| Crystal | Theory | Remark | E_seg relative to the same defect in bulk RhAl (negative = bound) [eV] |
|---|---|---|---|
| diffusion of the pair of substitutional P and a vacancy on Rh sites along the Σ5 (310)[001] symmetric tilt grain boundary in CsCl-type RhAl | DFT (PBEsol) | not checked against measurements | -2.60 |